formula & symmetry & case & theory & work function [eV] & experiment \\
\hline
Ru$_5$TiSi$_4$(101) surface & P4/mmm & 8.6 Å film & r2SCAN+D3(BJ)-ATM & 4.32 & - \\
VAgSrTe$_3$(010) surface & P2$_1$/m & 6.3 Å film & DFT-PBEsol & 3.72 & - \\
Pt$_2$Mo(100) surface & Immm & 9.6 Å film & rev-vdW-DF2 & 4.94 & - \\
Ti(11-20) surface & R-3m & 5.8 Å film & DFT-HSE06 & 3.31 & Ti (P63/mmc): work function 4.3 eV \\
Mo$_4$Sc$_3$(100) surface & I4/mmm & 4.8 Å film & AM05 & 2.79 & - \\
Zn$_6$Zr$_5$Y(001) surface & Immm & 7.1 Å film & DFT-PBEsol & 4.17 & - \\
Ga$_4$Ca(100) surface & I4/mmm & 13.0 Å film & BEEF-vdW & 4.01 & - \\
SnIn$_4$Te$_5$(110) surface & I4/mmm & 12.4 Å film & HSE12s & 4.41 & - \\